Calculated properties

compound, system, functional, remark, result
elementary step Hf(HF)(NH)F₃* → Hf(NH)F₃* + HF* on HfN(100) with mixed Hf/N termination, -, r²SCAN+rVV10//rev-vdW-DF2, the same calculation in rev-vdW-DF2 missed its lab check; freeing the products takes more than this barrier; a reactant or product has no intact minimum, transition-state energy relative to the adsorbed reactant 0.45 eV
"polar orthorhombic (Pca21) HfO2 with Mg on 3.12% of the cation sites, compensating vacancies on 1.56% of the O sites and uncompensated vacancies on 1.56% of the O sites", "stress-free, one quasi-random Hf31MgO62 cell, uniform polarization reversal with oxygen crossing the cation planes, through Pbcm", r²SCAN+rVV10, not checked against measurements, "ferroelectric switching barrier 158.8 meV per formula unit; energy of the switched state relative to the initial state, with the dopant sites unchanged 10.2 meV per formula unit; Ps = ΔP/2 along the c axis 66.7 μC cm⁻²"